{"formula": "MoRu₄", "sg": "P6̄m2, no. 187", "case": "+2% biaxial strain in the (0001) plane", "xc": "PET-OMat-S (machine-learned potential)", "energy relative to the unstrained cell [meV/atom]": 17.22, "mean in-plane stress, positive in tension [GPa]": 9.388}
{"formula": "Sb₄SeTe₅", "sg": "Cm, no. 8", "xc": "PBE+D3(BJ)", "lattice constant a [Å]": 14.97, "lattice constant b [Å]": 4.196, "lattice constant c [Å]": 9.654, "density [g/cm³]": 6.623, "mean distance to the nearest neighbour [Å]": 2.852, "β of the conventional cell [°]": 95.16}
{"formula": "Y₂PCl₃", "sg": "P4/mmm, no. 123", "case": "-4.5% biaxial strain in the (100) plane", "xc": "PBEsol", "volume [Å³ per atom]": 23.9}
{"formula": "In2NSb", "sg": "R3m", "xc": "PBEsol", "volume [Å³ per atom]": 23.5}